Computed values

Compound  Method  Remark  Result
Ni_ad on free-standing ML 2H-WS2 at 4% tensile biaxial strain  rev-vdW-DF2  not checked against measurements  E_f(q = 0), μ_Ni = μ(fcc Ni) 1.56 eV
F on Se's site in free-standing monolayer WSe2 (2H) under 2% biaxial tension  DFT-HSE06  a lower bound, as the guest's own compounds aren't counted; not checked against measurements  E_f (q = 0, W-rich, μ_F from F2 gas) -1.00 eV; E_f (q = 0, Se-rich, μ_F from F2 gas) -0.04 eV